DFT results

At the transition-state theory on r2SCAN+rVV10 (no better than guessing on published processes) level, the initial uptake of bis(acetylacetonato)dioxomolybdenum with no inhibitor on TiN(111), with a full layer of O in the places of the next N, and H on one O in three versus amorphous Si3N4 with 4.3 NH2 and 4.3 NH per nm² (precursor at 10 Pa) (remark: this method missed its lab check on sticking probabilities; first steps on ideal surfaces, not a film's selectivity; one patch of a glass that a learned potential made; the limits are for a further step that takes 1 s or no time; the slab has a lower form; this approach missed its lab check on selectivity; uptake on Si3N4 may be too low; uptake on oxidised TiN may be too low) shows a lower limit of the base-10 logarithm of the rate of uptake on oxidised TiN relative to that on Si₃N₄ at 150 °C of -5.8 and an upper limit of log10 of the uptake rate on oxidized TiN over that on Si₃N₄ at 150 °C of 1.2.